Computed values

* MoAlSb [I4mm]: AM05 volume per atom 17 Å^3/atom
* monoclinic Ag2ZnGeSe2Te2 [C2]: LDA volume per atom 26 Å^3/atom
* tetragonal B7N4P3 [I-4m2]: GFN1-xTB (tight binding) volume per atom 8 Å^3/atom
* rhombohedral CsNCO [R3m]: LAK volume per atom 26 Å^3/atom
* monoclinic Ti3GeO8 [C2/m]: PET-MAD-S 1.6 (machine-learned potential) volume per atom 10 Å^3/atom
* tetragonal Nb4Mo [I4/m], +1% biaxial strain in the (001) plane: OFR2 volume per atom 17 Å^3/atom
* In6P2AsSb3 [P3m1]: PBEsol volume per atom 30 Å^3/atom
* N2S3O2 [C2/c], at 2 GPa: PET-OMat-S+D3(BJ) (machine-learned potential) volume per atom 15 Å^3/atom